Simulation summary

1. ordered In0.25Al0.75As (P-43m, #215), nickel-on-indium substitution, an ordered alloy, with the pure elements as reservoirs: rev-vdW-DF2 with HSE06 band edges (remark: not checked against measurements) formation energy (E_F = E_g/2) 1.45 eV, q minimizing the formation energy E_f(q) at E_F = E_g/2 above the VBM -1 e
2. rhombohedral LaAlO3 (R-3c), B on O's site, with the pure elements as reservoirs: HSE06 hybrid DFT (remark: an unsure finite-size correction; not checked against measurements) formation energy (E_F = E_g/2) 6.98 eV, q minimizing the formation energy E_f(q) at E_F = E_g/2 above the VBM 5 e, defect formation energy ΔH_D,q (q = +5, E_F = E_V) -6.72 eV
3. Ge4SeS3 (P-1), interstitial Ag, an ordered alloy, with the pure elements as reservoirs: r2SCAN+rVV10 with HSE06 band edges (remark: a lower state may be missing; not checked against measurements) formation energy (E_F = E_g/2) 1.27 eV, q minimizing the formation energy E_f(q) at E_F = E_g/2 above the VBM 1 e
4. ordered Ga0.75Al0.25P (P-43m, #215), tin-on-aluminum substitution, an ordered alloy, with the pure elements as reservoirs: rev-vdW-DF2 with HSE06 band edges (remark: not checked against measurements) formation energy (E_F = E_g/2) 1.71 eV, q minimizing the formation energy E_f(q) at E_F = E_g/2 above the VBM 1 e